Simulation summary

Q: What does ωB97X-D3(BJ) give for the gas-phase reaction between Zn(CH3)2 and atomic O yielding Zn(CH2)(CH3) and OH by abstraction?
A: The length of the reacting C–H bond in the first reactant is 1.10 Å, the MBO(C–H) for the reacting bond in the first reactant is 0.96, the q(Zn) (Hirshfeld, reactant 1) is 0.48 e and the Hirshfeld charge of the reaction-site C atom in the first reactant is -0.32 e.

Task: estimate the ωB97X-D3(BJ) result for Ni(acac)2 + NH2 → Ni(CH3C(O)CHC(CH2)O)(acac) + NH3 in the gas phase (acac: acetylacetonate) (remark: a ground state's spin is unsure).
Answer: length of the reacting C–H bond in the first reactant 1.10 Å, MBO(C–H) for the reacting bond in the first reactant 0.96, q(Ni) (Hirshfeld, reactant 1) 0.42 e and Hirshfeld charge of the reaction-site C atom in the first reactant -0.12 e

Task: estimate the ωB97X-D3(BJ) result for the reactant complex of the gas-phase abstraction Al(CH3CH(CH3)O)(CH3)2 + CF3 → Al(CH3CH(CH2)O)(CH3)2 + CHF3 (in the doublet electronic state).
Answer: length of the C–H bond that is cleaved in the reaction 1.10 Å, MBO(C–H) for the bond broken during the reaction 0.97, C–H distance (bond formed in the reaction) 3.36 Å and C–H Mayer BO (bond made in the reaction) 0.00

Task: estimate the ωB97X-D3(BJ) result for the transition state of the gas-phase oxidative addition Ir(hfac)(CO)2 + CH4 → IrH(hfac)(CH3)(CO)2 (singlet path; hfac: hexafluoroacetylacetonate).
Answer: interatomic distance R(C-H) of the cleaving bond 1.43 Å, C-H Mayer bond order (breaking bond) 0.45, length of the forming Ir–C bond 2.21 Å, MBO of the forming Ir–C bond 0.56, length of the forming Ir–H bond 1.63 Å and MBO of the forming Ir–H bond 0.58

Q: What does ωB97X-D3(BJ) give for the gas-phase abstraction Ru(MeCp)2 + CH3 → Ru(cyclo[C(CH2)CHCHCHCH])(MeCp) + CH4?
A: The length of the reacting C–H bond in the first reactant is 1.10 Å, the MBO(C–H) for the reacting bond in the first reactant is 0.96, the q(Ru) (Hirshfeld, reactant 1) is 0.30 e and the Hirshfeld charge of the reaction-site C atom in the first reactant is -0.11 e.

Task: estimate the ωB97X-D3(BJ) result for the transition state of the gas-phase abstraction SiH(N(CH3)2)3 + CH3 → SiH(N(CH2)(CH3))(N(CH3)2)2 + CH4 (on the S = 1/2 spin surface).
Answer: interatomic distance R(C-H) of the cleaving bond 1.28 Å, C-H Mayer bond order (breaking bond) 0.60, length of the forming C–H bond 1.46 Å and MBO of the forming C–H bond 0.45

Q: What does ωB97X-D3(BJ) give for the transition state of the gas-phase abstraction Ni(Me-amd)2 + CH3 → Ni(CH3NC(CH2)NCH3)(Me-amd) + CH4 (doublet path; Me-amd: N,N'-dimethylacetamidinate)?
A: The interatomic distance R(C-H) of the cleaving bond is 1.30 Å, the C-H Mayer bond order (breaking bond) is 0.55, the length of the forming C–H bond is 1.39 Å and the MBO of the forming C–H bond is 0.50.

Q: What does ωB97X-D3(BJ) give for the reactant complex of the gas-phase abstraction W((CH3)3CN)2(N(CH3)2)2 + OH → W(CH3C(CH2)(CH3)N)((CH3)3CN)(N(CH3)2)2 + H2O (in the doublet electronic state)?
A: The length of the C–H bond that is cleaved in the reaction is 1.10 Å, the MBO(C–H) for the bond broken during the reaction is 0.96, the O–H distance (bond formed in the reaction) is 3.68 Å and the O–H Mayer BO (bond made in the reaction) is 0.00.